Simulation summary

Bi<sub>8</sub>ClSe<sub>5</sub> (space group R3m), intermediate pair by PET-OMAD-S+D3(BJ) (machine-learned potential) → pair interaction energy E<sub>int</sub> (negative values indicate attraction) 0.413 eV
Si<sub>2</sub>TiZr (space group Pmn2<sub>1</sub>) by r²SCAN → theoretical band gap 0.00 eV
rutile TiO2 (space group P42/mnm), Sn substituting for Ti, 1 in 8 by PBEsol → theoretical largest energy gap near the Fermi level 1.885 eV, theoretical energy of the lowest unoccupied state relative to the highest occupied state 1.885 eV; vs measured: undoped TiO2 (rutile, P42/mnm): band gap = 3.06 eV (298 K, stated as direct)
anti-K2NiF4-type Br<sub>2</sub>K<sub>4</sub>O, (100) surface, 5.1 Å thick film by HSEsol+SOC → ionisation energy 3.52 eV
BaGeS<sub>4</sub>Sr (space group P2<sub>1</sub>/m) by PBEsol → B<sub>0</sub> 36 GPa
In<sub>2</sub>Mg<sub>3</sub>Zn (space group P4/mmm) by r²SCAN+D3(BJ) → near-Fermi-level density of states (DOS, window half-width ≈ 0.4 eV) 0.366 states/eV per atom
ClScSe (space group Pmmn), freestanding sheet, thickness 1 layer by rVV10 → ionisation energy 6.14 eV
YSi<sub>2</sub> (yttrium disilicide) (space group Fddd) by SG4 → near-Fermi-level density of states (DOS, window half-width ≈ 0.4 eV) 0.414 states/eV per atom